1. BaYMg2Au4 intermetallic (R-3m): r²SCAN free-carrier plasma frequency 4.34 eV, √⟨v_F²⟩ 5.77 ×10⁵ m/s, figure of merit ρ_0λ 16.4 ×10⁻¹⁶ Ω m², lowest plasma frequency ω_p 2.79 eV, Drude plasma energy (maximum over directions) 4.94 eV, ρλ along the most favorable axis 13.2 ×10⁻¹⁶ Ω m²
2. Sr6P2NS (P2_1/c): r2SCAN+rVV10 free-carrier plasma frequency 0.69 eV, √⟨v_F²⟩ 1.61 ×10⁵ m/s, figure of merit ρ_0λ 200 ×10⁻¹⁶ Ω m², lowest plasma frequency ω_p 0.59 eV, Drude plasma energy (maximum over directions) 0.79 eV, ρλ along the most favorable axis 142 ×10⁻¹⁶ Ω m²